| Crystal | Symmetry | Case | Theory | Remark | Result |
|---|---|---|---|---|---|
| ScPdNiGa | F-43m | - | DFT-PBEsol | without LO-TO splitting | highest-frequency Γ mode without LO–TO splitting 255 cm-1 |
| Nb2V3Al | R-3m, no. 166 | biaxially strained by -1.2% in the (11-20) plane | r2SCAN+SOC | - | volume per atom 15.0 Å^3/atom |
| Tl2At3 | I41/amd | - | DFT (r2SCAN) | without LO-TO splitting | highest-frequency Γ mode without LO–TO splitting 95 cm-1 |
| MnFe2Si3 | Cmmm | - | PET-OMat-S (machine-learned potential) | without LO-TO splitting | highest-frequency Γ mode without LO–TO splitting 444 cm-1 |
| LaPdIn2Si | Imm2, no. 44 | - | DFT-PBEsol | - | density of states within about 0.2 eV of the Fermi energy 0.260 states/eV per atom; shear modulus (VRH average) 38.90 GPa; polycrystalline Young's modulus (Hill) 101.7 GPa; Poisson's ratio (Voigt–Reuss–Hill average) 0.307; longitudinal acoustic velocity (polycrystalline average) 4.239 km s⁻¹; transverse sound velocity vt of the polycrystalline aggregate 2.238 km s⁻¹ |
| RbCa2Cl5 | Immm, no. 71 | +1.2% shear deformation between [010] and [100] | WC | - | calculated smallest direct gap 4.736 eV |
| Pt7Ni | Fm-3m, no. 225 | +2% equibiaxial strain in (001), other strain components zero | optB88-vdW | - | density of states within about 0.2 eV of the Fermi energy 1.810 states/eV per atom; spin polarization near EF -25.39 %; maximum site-projected spin moment 0.898 μB |
| TaCuGa2 | P4/mmm, no. 123 | - | DFT (r2SCAN) | - | density of states within about 0.2 eV of the Fermi energy 0.199 states/eV per atom; ⟨vF⟩ 8.322 10⁵ m/s; intraband plasma frequency ωp (isotropic average) 5.410 eV; ħω_p,ab 5.290 eV; free-carrier plasma energy in the c direction 5.641 eV; orientation-averaged ρλ product 15.98 10⁻¹⁶ Ω m² |